| Formula | Symmetry | System | Theory | Remark | Total spin moment per cell [μ_B] | Highest spin moment of any atom [μ_B] |
|---|---|---|---|---|---|---|
| Ga4TeSe2S | P3m1 | neutral Ga antisite on the Se site (site 1 of 2), 32-atom cell | r²SCAN+rVV10 | doubtful: the moment doesn't fit the electron count, so bands are partly filled on this k-mesh | 0.778 | 0.156 |
| ordered HfS0.4Se1.6 | P3m1 | Sb at the Se position (site 2 of 8), 12.5% Sb | RPBE | doubtful | 0.306 | 0.146 |
| potassium selenide | I4/mmm | neutral missing K atom, under +1.5% of biaxial strain in the (001) plane, 24-atom cell | mBJ | - | 1 | 0.161 |
| TaNb2BiO10 | Amm2 | Hf at the Nb position (site 1 of 2), 1 in 4 | revTPSS | - | 1 | 0.175 |
| α-Si3N4 | P31c | neutral N vacancy (site 2 of 4), 28-atom cell | DFT (PBEsol) | - | 1 | 0.048 |
| CdInAlO4 | R3m | neutral Cd vacancy, 28-atom cell | AM05 | - | 2 | 0.388 |
| AlBN2 | Cm | S at the N position (site 5 of 6), 1 in 18 | rev-vdW-DF2 | doubtful | 0.404 | 0.037 |
| Zr3TiS5Se3 | P3m1 | Cl at the S position (site 5 of 5), 6.67% Cl | DFT-LDA | doubtful | 0.000 | 0.000 |